## Al2Si2O7 (C2/m)
SevenNet-l3i5 (machine-learned potential) results
remark: without LO-TO splitting
highest phonon wavenumber at q = 0 (without LO–TO splitting): 1226 1/cm

## MoGeO2 (C2/m, monoclinic), -2% biaxial strain in the (010) plane
LDA results
remark: doubtful
E(ε) − E(0): 9.727 meV atom⁻¹